| formula | space group | case | theory | remark | result |
|---|---|---|---|---|---|
| nickel disilicide | Fm-3m, #225 | dissolved Ga, element-rich limits at μ_i = μ_i(pure element) or where a vacancy formation energy reaches zero, other compounds neglected | r²SCAN | not checked against measurements | equilibrium activation energy for diffusion by the interstitial mechanism, relative to its most stable site (Ni-rich limit) 6.24 eV; equilibrium activation energy for diffusion by the interstitial mechanism, relative to its most stable site (Si-rich limit) 6.07 eV |
| tantalum heminitride | P-31m, #162 | La_{Ta} center | r²SCAN | not checked against measurements | La impurity formation energy, referenced to bulk La and bulk Ta 3.17 eV |
| bare ruthenium (0001) substrate | - | band of the C-H stretch of CH3 bonded to N (the 2nd highest in wavenumber of 7 such; 2 modes per cell) at the reacting site after the step Ta(NMe2)5 → Ta(NMe2)4* + NMe2*, cell area 1.0 nm² | r2SCAN+rVV10 | the product may have lower forms | mean internuclear distance r of the bonds taking part in the stretch 1.089 Å; Cartesian interatomic force constant along the bond 30.1 eV/Å² |
| reactant complex of the gas-phase insertion Pt(MeCp)(CH3)3 + GeH2 → Pt(GeH2CH3)(MeCp)(CH3)2 | - | singlet state | ωB97X-D3(BJ) | - | S − ΣS(free reactants) at 298 K, 1 bar -168.7 J/(mol K); length of the shorter additional bond between the reactants (C-Ge) 2.09 Å; C-Ge Mayer bond index for the shorter of the additional bonds between the reactant fragments 0.70; length of the longer additional bond between the reactants (C-Ge) 4.55 Å; C–Ge Mayer bond order (longer extra bond linking the reactants) 0.18; Hirshfeld fragment charge (first reactant) 0.06 e |
| m-hafnium(IV) oxide | - | Si_{Hf}–Ti_{Hf} center, charge -1, C1 symmetry, local vibrational mode: the 3rd highest of 3, mainly a stretch of O-Si | r²SCAN | its lab check passed, but had no case like this; may lie within the host's longitudinal optical band | isotopic shift Δν in the harmonic approximation (³⁰Si relative to ²⁸Si at the Si atom of the defect) -7.8 cm-1; Δω_harm (¹⁶O → ¹⁸O at an O site 1.66 Å from the defect Si) -25.9 cm-1 |
| 3C-SiC | F-43m | interstitial P, charge +1, no free-carrier scattering | PBEsol (partly with r2SCAN force constants) + T-matrix and Boltzmann transport | the same calculation in r2SCAN missed its lab check on dopants that give free carriers; the defect's scattering is probably a little low; may not be converged in the phonon mesh; from a small supercell, whose images affect the defect strongly | number density of defects degrading the 300 K lattice thermal conductivity by 10% 2e+18 cm⁻³; number density of defects degrading the 300 K lattice thermal conductivity by 50% 3.8e+19 cm⁻³ |
| (0001)-oriented hexagonal La2O3 with a hydroxylated surface (OH coverage: 10.0 nm⁻²) | - | band of the rock of CH3 bonded to Si (the higher in wavenumber of 2 such; 3 modes per cell) at the reacting site after the step O-H* + SiMe3(NMe2) → O-SiMe3* + HNMe2, cell area 1.2 nm² | PBEsol | not checked against measurements; one of several forms of this termination; the product may have lower forms | IR intensity per cell with the field normal to the surface 2.7 km/mol |
| ordered Hf0.5Zr0.5O2 | Pc, #7 | Y_{Zr} center, polar orthorhombic phase, Hf and Zr in alternate (001) planes, charge +1, spin 1, about C1 symmetry, nucleus: Hf with 7 O at 2.05 to 2.22 Å, 3.69 Å from the atom with the most spin | DD-PBE0 on HSE06 geometries | a lower, rearranged state exists | spin density integrated over the atom's Voronoi cell -0.018 electrons |
| C-type yttrium sesquioxide | - | Al_{Y}–F_{O} center, C1 geometry, q = 0 | RPBE at r2SCAN's lattice | - | mean Al–O distance (defect Al to 4 O neighbours) 1.863 Å; mean F–Y distance (defect F to 2 Y neighbours) 2.277 Å |
| AuAl2 | Fm-3m | free-standing 2.34 nm thick (110) film, 11 atomic layers, 300 K, current along [001] | r²SCAN | not checked against measurements | ballistic conductance normalised to width 16.1 G₀/nm; ballistic conductance per unit cross-sectional area 0.536 ×10¹⁵ S/m²; ballistic conductance per unit area normalised by its bulk value 0.730; fraction of bulk conductivity at the same constant scattering time 0.498 |
| Ge(111) with a monolayer of H in on-top sites (one per top-layer Ge) | - | recoil ejection of H from the surface, outward normal impulse on an outermost hydrogen atom bound to 1 surface germanium atom, recoil energy 3.255 eV, one trajectory in a 1.25 nm² simulation cell at 0 K | r2SCAN molecular dynamics | - | sphere-integrated magnetic moment on the H after 2.29 fs 0.00 Bohr magnetons; sphere-integrated magnetic moment on the H after 5.38 fs 0.00 Bohr magnetons; sphere-integrated magnetic moment on the H after 10.11 fs 0.33 Bohr magnetons; sphere-integrated magnetic moment on the H after 15.75 fs 0.36 Bohr magnetons |
| ZrSiO4 | I41/amd | interstitial Pt, in the lowest form on its migration path | PBEsol | a rival form or path lies close; not checked against measurements | P_min (q = 0), lowest principal value of the elastic dipole tensor P_ij (P > 0 for expansion) 10.3 eV; intermediate principal elastic dipole component, charge 0 (sign convention: positive = expansive) 15.5 eV; maximum eigenvalue of the elastic dipole tensor P_ij for q = 0 (positive = expansive) 19.5 eV |